Simulation summary

When a Zn atom (neighbours O at 1.90, 1.99, 2.03 and 2.06 Å; nearest metal Zn at 2.68 Å; 2.35 Å from the defect) at interstitial H (charge +1; as a hydroxyl; nearest metals Zn at 2.3 Å, Zn at 2.4 Å, In at 2.5 Å, In at 2.7 Å and Zn at 2.9 Å) in amorphous oxide of In and Zn in the atomic ratio 1:5 is calculated with r2SCAN (remark: not checked against measurements; a learned potential made the glass; without the cell's charged background, about 0.2 eV higher per unit of positive charge; with the core hole its sign may differ), the initial-state Zn 1s binding-energy shift (relative to its element's mean in the defect-free film) is 0.30 eV and the initial-state Zn 1s binding-energy shift (relative to the same atom without the defect) is 0.32 eV.

We ran ωB97M-V/SMD//B3LYP-D4 with no outer waters on the aqueous conversion of [RuO2(C3H3O4)(OH)(H2O)] (trigonal bipyramidal, triplet, ligand bound by 1 carboxyl O, protonated at carboxyl O) to [RuO2(C3H4O4)(OH)2] (trigonal bipyramidal, singlet, ligand bound by 1 carboxyl O, protonated at carboxyl O ×2) (balanced by liquid water; ligand, in any protonation state: malonate) (remark: not checked against measurements) and found that its standard Gibbs energy change at 25 °C is 19.5 kJ/mol.

We ran HSE06 on an Ag_Zn-Li_i pair in B4 ZnO (most stable geometry for each charge state) (remark: not checked against measurements) and found that its relaxation volume (charge +1, Fermi level at the valence band top) is 12.2 Å³, its relaxation volume (charge +1, Fermi level at the conduction band bottom) is 14.7 Å³, its slope of the formation energy with tensile biaxial strain in the (001) plane (charge +1, Fermi level at the valence band top) is -88 meV/%, its slope of the formation energy with tensile strain under uniaxial stress along [100] (charge +1, Fermi level at the valence band top, minimum over orientations) is -42 meV/% and its slope of the formation energy with tensile strain under uniaxial stress along [100] (charge +1, Fermi level at the valence band top, maximum over orientations) is -16 meV/%.

When an ordered monolayer of the phosphonic acid C18H39O3P (R-PO(OH)2 → RPO3* + H2, R = octadecyl) on bare Ru(0001) (4.54 molecules per nm², 2 per cell) is calculated with BEEF-vdW on rev-vdW-DF2 geometries (remark: not checked against measurements), the reaction energy per molecule (from the uncoated surface and the gas, negative if favourable) is -2.36 eV and the work function of the uncoated surface is 5.23 eV.

When a B_Ga-Li_Ga pair in alpha-GaN (μ_tot(q = +1) = 1 μB, μ_tot(q = 0) = 0 μB, q = +1 in a metastable atomic configuration) is calculated with HISS (remark: the same atoms are lower as another defect; such values missed their lab check), the vertical emission energy if radiative (electron capture at charge +1) is 2.45 eV and the vertical photoionization energy (hole release from charge +1) is 1.61 eV.

When Ru_Si in 4H-SiC (4H, hexagonal Si site, charge state +1, 1 unpaired electron, defect concentration 1×10²⁰ cm⁻³, free-carrier scattering neglected) is calculated with PBEsol (partly with r²SCAN force constants) + T-matrix and Boltzmann transport (remark: the same calculation in r2SCAN missed its lab check on dopants that give free carriers; the defect's scattering is probably a little low; leaves out scattering by the defect's spin or reorientation; rough, as its electronic state depends on the k-points; the force constants are rough; sensitive to a small gap between the defect's levels), the mean phonon-defect scattering rate from the force-constant change alone (2 THz) is 0.12 ns⁻¹, the mean phonon-defect scattering rate from the force-constant change alone (3 THz) is 0.61 ns⁻¹, the mean phonon-defect scattering rate from the force-constant change alone (4 THz) is 2.1 ns⁻¹, the mean phonon-defect scattering rate from the force-constant change alone (6 THz) is 37 ns⁻¹, the mean phonon-defect scattering rate from the force-constant change alone (8 THz) is 92 ns⁻¹ and the mean phonon-defect scattering rate from the force-constant change alone (12 THz) is 67 ns⁻¹.

We ran r²SCAN+rVV10 on a 3-atom Sn cluster on TiN(111), with a full layer of NH in the places of the next N (lowest form found, unreacted with the surface) (remark: this method missed its lab check; includes a change of depth between the clusters; an idealized termination) and found that its energy to detach one atom as an isolated adatom is -0.10 eV.

We ran CCSD(T)//ωB97X-D3(BJ) on the gas-phase dissociative electron attachment e⁻ + LaCl3(NCMe) → LaCl2(NCMe)⁻ + Cl (NCMe: acetonitrile) (remark: not checked against measurements; a species has a lower, rearranged form) and found that its thermochemical threshold energy at 0 K is 3.12 eV.

We ran rev-vdW-DF2 with HSE06 band edges on K_i in cubic ZnTe (Δμi = 0 for all elements, relative to the elemental phases) (remark: a lower state may be missing; not checked against measurements) and found that its formation energy with Fermi level in mid gap is 0.88 eV and its most stable charge with Fermi level in mid gap is 1 e.

When a N_O-Va_O pair in zircon-type ZrSiO4 (most stable geometry for each charge state) is calculated with r2SCAN (remark: not checked against measurements), the lowest principal value of the elastic dipole (positive if it expands the crystal) (charge -1, Fermi level at the valence band top) is -3.1 eV, the middle principal value of the elastic dipole (positive if it expands the crystal) (charge -1, Fermi level at the valence band top) is 0.4 eV and the highest principal value of the elastic dipole (positive if it expands the crystal) (charge -1, Fermi level at the valence band top) is 1.0 eV.

We ran rev-vdW-DF2 on CHCHC* → CHC* + CH* on the Mo/Si-terminated tetragonal MoSi2(110) surface (remark: this method missed its lab check) and found that its activation barrier from the adsorbed reactant is 2.01 eV.

We ran LDA on a bilayer of GaSe-type Ga2SSe (Se-Ga-Ga-S from the bottom) on SnS2 in AbC BccB stacking (stacking written from the bottom layer up, anion sites capitalized, lattice mismatch fully accommodated by strain) (remark: not checked against measurements) and found that its valence band maximum relative to the vacuum above is -6.179 eV and its conduction band minimum relative to the vacuum above is -5.551 eV.

We ran RPBE on r²SCAN geometries on Ge substituting for Ru in amorphous Ru37Ta37N26 (site average) (remark: not checked against measurements; a learned potential made the glass; only 2 sites gave a value) and found that its substitution energy (against bulk Ge and bulk Ru) is -0.16 eV.

We ran r²SCAN+rVV10 on the band of the Si-O stretch of OH bonded to Si (mixed with the motion of the slab's own bonds; 3 modes per cell) at the reacting site after the step O-H* + HfI4 → O-HfI3* + HI on α-cristobalite SiO2(101) with 4.9 single silanols per nm² (1.6 nm² cell) (remark: not checked against measurements; the product may have lower forms) and found that its infrared intensity (per cell, field normal to the surface) is 42 km/mol.

We ran LAK on r²SCAN geometries on an O atom (bonded to 1 In and 2 Ga at 1.85 to 2.18 Å) in amorphous In-Ga oxide (In:Ga = 1:2) (defect-free, quenched sample 6) (remark: such values missed their lab check; a learned potential made the glass) and found that its quadrupole coupling C_Q of ¹⁷O is 4.02 MHz.

When 2H-phase MoSe2 (P63/mmc) with 4.17% V-for-Mo substitution (dopant concentration 6.7×10²⁰ cm⁻³) (periodically doped bulk layered solid, neutral dopants, cell held at the pristine r2SCAN+rVV10 size and shape, no spin-orbit interaction) is calculated with TASK on r²SCAN+rVV10 geometries (remark: the same calculation in HSE06 missed its lab check), the computed change in the band gap (undoped host with as many holes in jellium) is 0.006 eV.

When F on O's site next to N on O's site in HfSiO4 (space group I41/amd) (charge -1, spin 1/2, about Cs symmetry, nucleus: Hf with 1 N at 2.08 Å, 6 O at 2.11 to 2.32 Å and 1 F at 2.29 Å, 3.37 Å from the atom with the most spin) is calculated with HSE06 (remark: this charge is never the stable one), the net spin on the atom (in its Voronoi cell) is 0.019 electrons, the net s spin on the atom (in its PAW sphere) is 0.001 electrons, the net p spin on the atom (in its PAW sphere) is 0.001 electrons and the net d spin on the atom (in its PAW sphere) is 0.020 electrons.

When dissolved Ag in NbN (space group P-6m2) (rich limits set by the pure elements or spontaneous vacancies, ignoring other compounds) is calculated with r2SCAN (remark: this method missed its lab check; this route is in doubt), the equilibrium activation energy of diffusion by N vacancies, from its most stable site (Nb-rich) is 8.32 eV and the equilibrium activation energy of diffusion by N vacancies, from its most stable site (N-rich) is 16.29 eV.

We ran r2SCAN on an O atom (bonded to 3 In; 3.83 Å from the defect) at interstitial H (charge -1; as H on metal; nearest metals Ga at 1.6 Å, In at 2.0 Å, Ga at 2.7 Å, In at 2.7 Å and Ga at 3.3 Å) in amorphous In-Ga oxide (In:Ga = 1:1) (remark: such values missed their lab check; a learned potential made the glass; usually not the lowest form at this charge) and found that its quadrupole coupling C_Q of ¹⁷O is 4.37 MHz and its field-gradient asymmetry η is 0.53.

We ran r²SCAN+rVV10 on graphene with an adsorbed W_3 cluster (unreacted with the surface) (remark: this method missed its lab check) and found that its energy of the heaped or upright form less the flat-lying form is -0.07 eV.

We ran r²SCAN-D4/SMD//B3LYP-D4 on the cleavage of the Si-H bond of SiH2(GeH3)-H (a cluster model of SiGe) by F⁻ with NH4⁺ in aqueous solution (with 3 extra water molecules treated explicitly, 1 mol L⁻¹ preassembled etchant, via an associative pathway) (remark: this method missed its lab check) and found that its Gibbs energy of the reactant complex relative to the separated reactants (25 °C) is 33.5 kJ/mol, its Gibbs energy of the first transition state relative to the separated reactants (Si-F forms, 25 °C) is 67.3 kJ/mol, its Gibbs energy of the intermediate relative to the separated reactants (adduct, 25 °C) is 48.0 kJ/mol, its Gibbs energy of the second transition state relative to the separated reactants (Si-H breaks and H transfer, 25 °C) is 83.7 kJ/mol and its Gibbs energy of the product complex relative to the separated reactants (25 °C) is -20.2 kJ/mol.

We ran r²SCAN+rVV10 on the band of the umbrella of CH3 bonded to N (2 modes per cell) at the reacting site before the step O-H* + O-SiMe2(NMe2)* → (O)2SiMe2* + HNMe2 (earlier: SiMe2(NMe2)2 binds at O-H and loses NMe2 as HNMe2) on α-Al2O3(0001) (hydroxylated, bridging OH: 15.3 nm⁻²) (in-plane cell area of 1.4 nm²) (remark: not checked against measurements) and found that its infrared intensity (per cell, field normal to the surface) is 0.3 km/mol.

When Sn_i in TaB2 (space group P6/mmm, No. 191) is calculated with optB86b-vdW on r²SCAN geometries (remark: not checked against measurements; it pushes an atom of B off its site), the solution energy (against bulk Sn) is 13.12 eV.

We ran ωB97M-V/SMD//B3LYP-D4 on OH⁻ attack, with N(CH3)4⁺ present, on the B-O bond of the BSG cluster B(OH)F-OSi(OH)3 in water (with 3 extra water molecules treated explicitly, 1 mol L⁻¹ preassembled etchant, via an associative pathway) (remark: this method missed its lab check) and found that its Gibbs energy of the reactant complex relative to the separated reactants (25 °C) is -34.8 kJ/mol, its Gibbs energy of the first transition state relative to the separated reactants (B-O forms and H transfer, 25 °C) is -11.9 kJ/mol, its Gibbs energy of the intermediate relative to the separated reactants (adduct, 25 °C) is -72.8 kJ/mol, its Gibbs energy of the second transition state relative to the separated reactants (B-O breaks, 25 °C) is -16.2 kJ/mol and its Gibbs energy of the product complex relative to the separated reactants (25 °C) is -40.1 kJ/mol.

When the recoil ejection of SO3 from the surface of O-modified monolayer MoS2 (5.7 O/nm²) (kick along the outward normal to the group SO3 as a whole with ligands that it shared with its neighbours, which has 1 S-Mo, 1 S-O and 1 O-Mo bonds to the surface and whose S lies 1.18 Å below the highest atom, 1.40 nm² cell at 0 K) is calculated with r2SCAN (remark: not checked against measurements), the frozen-atom removal energy (to take neutral SO3 far away with every atom frozen) is 5.63 eV.

When amorphous indium tin zinc oxide (In:Sn:Zn = 3:1:2 in atomic ratio) with interstitial hydrogen (S3 (145-atom structural model)) is calculated with r2SCAN (remark: a learned potential made the glass; the activation energy is too high, to judge by measurements on In-Ga-Zn oxides), the long-range migration barrier from the deepest site (charge +1) is 1.20 eV.

We ran LAK on r²SCAN geometries on a Zn atom (bonded to 3 O and 1 H; to 4 O without the defect; 1.78 Å from the defect) at an O vacancy with one H 2.2 Å away (charge -1; as H on metal; the missing O was bonded to 2 In and 1 Zn; the metals nearest to the vacant site are In at 1.6 Å, In at 1.8 Å, Zn at 2.3 Å, In at 3.2 Å and In at 3.3 Å) in amorphous oxide of In and Zn in the atomic ratio 1:1 (remark: such values missed their lab check; a learned potential made the glass; the structure isn't a minimum in HSE06; it may ionize in a larger cell; metals trap two of the electrons, and in HSE06 such forms are almost never as stable as charge +1) and found that its quadrupole coupling C_Q of ⁶⁷Zn is 30.5 MHz.

When the band of the antisymmetric C-H stretch of CH3 bonded to two Rh (one mode per cell) at the reacting site after the step AlMe3 → AlMe2* + Me* on bare Rh(111) (1.0 nm² cell) is calculated with rev-vdW-DF2 (remark: the product may have lower forms), the mean length of the stretching bonds is 1.104 Å.

When Sr on Hf's site next to interstitial H in HfO2 (space group Pca21) (charge -3, C1 symmetry, local vibrational mode: the 2nd highest of 3) is calculated with HSE06 at r²SCAN's lattice, the harmonic wavenumber is 1293 cm-1.

We ran PBEsol on HSE06 geometries on In on Ge's site next to a vacancy of Ge in diamond-cubic Ge (space group Fd-3m) (at the measured lattice, charge -2, spin 1/2, about C2h symmetry, nucleus: Ge with 3 Ge at 2.45 to 2.50 Å and 1 In at 2.86 Å, with the most spin, mean of 4 alike) (remark: probably depends on the cell's size; sensitive to the k-mesh; the isotropic part lacks core polarization) and found that its isotropic ⁷³Ge hyperfine coupling a is -39.8 MHz and its axial ⁷³Ge hyperfine coupling b (A∥ = a + 2b) is -3.54 MHz.

When an In atom (bonded to 5 O; 3.59 Å from the defect) at an O vacancy holding one H (charge -1; as H on metal; the missing O was bonded to 2 In and 1 Zn; nearest metals In at 1.8 Å, In at 1.9 Å, Zn at 2.2 Å, Ga at 3.3 Å and Zn at 3.5 Å) in amorphous phase of InGaZnO4 (3 K/ps quench) is calculated with r2SCAN (remark: such values missed their lab check, which had only other elements; a learned potential made the glass; it may ionize in a larger cell; metals trap two of the electrons, and in HSE06 such forms are almost never as stable as charge +1), the quadrupole coupling C_Q of ¹¹⁵In is -99 MHz and the field-gradient asymmetry η is 0.73.

We ran HSE06 ΔSCF on a Si atom (bonded to 4 O at 1.58 to 1.69 Å; 3.2 Å from the defect's centre; 1.0 Å into the amorphous SiO2 from the interface) at an O vacancy with added Cl (charge +3; 0.5 Å into the amorphous SiO2 from the interface) in a stack of orthorhombic Hf0.5Zr0.5O2(100) slab supported on non-crystalline SiO2 (remark: atoms' shifts narrowly missed their lab check; one small model of the interface; the alloy is an ordered stand-in; the frozen core made Si's shifts 12% too large in test molecules) and found that its core-level Si 2p binding-energy shift (relative to the mean line inside the amorphous SiO2 without the defect) is 1.12 eV.